Calculated properties

With hybrid DFT (HSE06), we obtain for Fe substituting for Cu in delafossite LaCuO2 [R-3m] (1 in 8) (remark: doubtful: it includes the strain energy of another functional's geometry) a substitution energy E_sub of 0.14 eV.
Calculations on scandium at the calcium position in Ca2NbNi3As4 [C222] (1/6 substitution) with WC (remark: doubtful: it includes the strain energy of another functional's geometry) yield a substitution energy E_sub of 0.35 eV.
With optB88-vdW, we obtain for palladium at the tin position in stannite-type Cu2HgSnSe4 (1/5 substitution) (remark: doubtful: it includes the strain energy of another functional's geometry) a substitution energy E_sub of 1.60 eV.
Calculations on bismuth at the selenium position in MgHg3Se4 [P-43m] (1/16 substitution) with vdW-DF3-opt2 (remark: doubtful: it includes the strain energy of another functional's geometry) yield a substitution energy E_sub of 1.81 eV.
With hybrid DFT (HSE06), we obtain for tellurium at the selenium position (site 3 of 4) in GeSb4Se7 [P-3m1] (1/28 substitution) (remark: doubtful: it includes the strain energy of another functional's geometry) a substitution energy E_sub of 0.09 eV.
Calculations on phosphorus at the arsenic position (site 3 of 3) in La2Cu3AuAs4 [C222] (1/12 substitution) with optPBE-vdW (remark: doubtful: it includes the strain energy of another functional's geometry) yield a substitution energy E_sub of -0.15 eV.
With DFT (LDA), we obtain for tantalum at the hafnium position in hafnium(IV) telluride [P63mc] (1/8 substitution) (remark: doubtful: it includes the strain energy of another functional's geometry) a substitution energy E_sub of 1.46 eV.
Calculations on barium at the potassium position in KAs2 [C2/m] (1/12 substitution) with SOGGA (remark: doubtful: it includes the strain energy of another functional's geometry) yield a substitution energy E_sub of -0.46 eV.
With DFT (r2SCAN), we obtain for nickel at the iron position in FeCoAs [P-62m] (1/9 substitution) a substitution energy E_sub of -0.24 eV.
With rVV10, we obtain for tellurium at the bromine position (next to 2 Mg and 1 Ni) in Mg2NiBr6 [C2/m] (1/18 substitution) a substitution energy E_sub of 2.59 eV.
Calculations on selenium at the aluminum position in β-aluminium titanate [Cmcm] (1/12 substitution) with hybrid DFT (HSE06) yield a substitution energy E_sub of 9.46 eV.
Calculations on fluorine at the oxygen position (site 3 of 4) in K2CdP2O7 [C2/c] (1/14 substitution) with SevenNet-l3i5+D3(BJ) (machine-learned potential) yield a substitution energy E_sub of 0.88 eV.